Q: What does r2SCAN give for the Σ51 (1 1 10)[1-10] symmetric tilt grain boundary in bcc Mo (remark: not checked against measurements)?
A: The work of separation is 5.12 J/m².

Task: estimate the RPBE result for a (43-71) twin boundary in hcp ruthenium (remark: not checked against measurements).
Answer: work of separation 4.59 J/m²

Task: estimate the PBEsol result for the bcc W(001)/N/bcc W(001) junction with 8.3 N atoms per nm² (listed from the bottom up, close-packed rows parallel) (remark: the same calculation in r2SCAN missed its lab check; an idealized interface).
Answer: interface-stack work of separation, weakest plane 4.95 J/m²